DFT results

Formula, Symmetry, Method, Largest atom-resolved magnetic moment [μ_B], Saturation magnetization [T], FM stabilisation energy against the most favourable competing order [meV per magnetic atom]
Sr2CrCl6, C2/m, r2SCAN+rVV10, 3.40, 0.00, -4